[LAK on r2SCAN geometries] amorphous multicomponent oxide with In, Ga and Zn cations in a mole ratio of 2:1:3, O atom (bonded to 1 In, 1 Ga and 2 Zn; 3.49 Å from the defect) at an O vacancy holding two H (charge 0; as two H on metals; the missing O was bonded to 1 In, 1 Ga and 2 Zn; nearest metals Ga at 1.9 Å, Zn at 2.1 Å, Zn at 2.1 Å, In at 2.4 Å and Zn at 3.3 Å) (remark: such values missed their lab check; a learned potential made the glass): ¹⁷O C_Q = 4.07 MHz
[LAK on r2SCAN geometries] amorphous multicomponent oxide with In, Ga and Zn cations in a mole ratio of 5:1:3, O atom (bonded to 3 In and 1 Zn; 3.37 Å from the defect) at interstitial H (charge -1; as a hydroxyl; nearest metals Zn at 2.7 Å, In at 2.8 Å, In at 2.8 Å, In at 2.8 Å and Zn at 2.9 Å) (remark: such values missed their lab check; a learned potential made the glass; it may ionize in a larger cell; metals trap two of the electrons, and in HSE06 such forms are almost never as stable as charge +1; includes a lasting rearrangement of the glass): ¹⁷O C_Q = 2.66 MHz
[LAK on r2SCAN geometries] amorphous multicomponent oxide with In, Ga and Zn cations in a mole ratio of 2:1:1, O atom (neighbours Ga at 2.00 Å (which has 5 O), In at 2.06 Å (4 O), In at 2.27 Å (5 O), In at 2.31 Å (3 O); 2.82 Å from the defect) at an O vacancy holding one H (charge -1; as H on metal; the missing O was bonded to 4 In; nearest metals In at 1.9 Å, In at 2.4 Å, In at 2.7 Å, In at 2.9 Å and In at 3.5 Å) (remark: such values missed their lab check; a learned potential made the glass; it may ionize in a larger cell; metals trap two of the electrons, and in HSE06 such forms are almost never as stable as charge +1): ¹⁷O C_Q = -3.40 MHz, asymmetry parameter of the nuclear quadrupole interaction = 0.71
[r2SCAN meta-GGA] InGaZnO₄ in a low-density amorphous state at 4.75 g/cm³, O atom (neighbours Ga at 1.92 Å (which has 4 O), In at 2.04 Å (5 O), In at 2.08 Å (4 O); 2.49 Å from the defect) at an O vacancy holding one H (charge -1; as H on metal; the missing O was bonded to 1 In, 1 Ga and 2 Zn; nearest metals Zn at 1.7 Å, Ga at 2.0 Å, Zn at 2.3 Å, In at 2.5 Å and Zn at 3.2 Å) (remark: such values missed their lab check; a learned potential made the glass; it may ionize in a larger cell; metals trap two of the electrons, and in HSE06 such forms are almost never as stable as charge +1): ¹⁷O C_Q = 5.32 MHz, asymmetry parameter of the nuclear quadrupole interaction = 0.19
[r2SCAN with semicore states] amorphous multicomponent oxide with In, Ga and Zn cations in a mole ratio of 3:1:2, O atom (bonded to 3 In and 1 Zn at 2.00 to 2.38 Å), defect-free, melt-quenched sample 3 (remark: such values missed their lab check; a learned potential made the glass): ¹⁷O C_Q = -2.71 MHz
[r2SCAN meta-GGA] amorphous InZnO_x (In/Zn = 1/3), O atom (bonded to 1 In and 3 Zn; 3.15 Å from the defect) at an O vacancy holding one H (charge +1; as H on metal; the missing O was bonded to 1 In and 3 Zn; nearest metals Zn at 1.9 Å, Zn at 1.9 Å, Zn at 2.5 Å, In at 2.7 Å and In at 3.3 Å) (remark: such values missed their lab check; a learned potential made the glass; the structure isn't a minimum in HSE06): ¹⁷O C_Q = -3.00 MHz, asymmetry parameter of the nuclear quadrupole interaction = 0.36
[r2SCAN meta-GGA] amorphous Ga₂O₃, O atom (neighbours Ga at 1.87 Å (which has 5 O), Ga at 1.88 Å (4 O), Ga at 1.94 Å (5 O); 2.79 Å from the defect) at an O vacancy holding one H (charge +1; as H on metal; the missing O was bonded to 3 Ga; nearest metals Ga at 1.8 Å, Ga at 2.0 Å, Ga at 2.3 Å, Ga at 3.1 Å and Ga at 3.2 Å) (remark: such values missed their lab check; a learned potential made the glass): ¹⁷O C_Q = 5.80 MHz, asymmetry parameter of the nuclear quadrupole interaction = 0.44
[HSE06 on r2SCAN geometries] amorphous In-Zn oxide (In:Zn = 2:1), O atom (bonded to 3 In and 2 Zn; 3.85 Å from the defect) at interstitial H (charge +1; as a hydroxyl; nearest metals Zn at 2.3 Å, In at 2.6 Å, In at 2.7 Å, In at 2.8 Å and In at 2.8 Å) (remark: such values missed their lab check; a learned potential made the glass): ¹⁷O C_Q = 2.25 MHz